(-111)-oriented monoclinic HfO2 with a hydroxylated surface holding 2.3 terminal OH, 2.3 bridged OH and 2.3 H2O per square nanometre, surface O atom (bonded to N of the adsorbate; 1.4 Å above the adsorbate-free surface's top heavy atom) beside reacted NF3 (split into FNO (with O from the slab, with no bond to the surface) and 2 × F (on Hf)), coverage 0.76 per nm² by r2SCAN+rVV10 (remark: other products may be lower) → O–N(ads) bond length 1.10 Å
clean Cu(100) surface, O atom (bonded to N) of intact adsorbed NO, coverage 0.99 per nm² by r2SCAN+rVV10 → d(O–N) 1.23 Å, z coordinate relative to the highest non-hydrogen atom of the slab without adsorbate 2.3 Å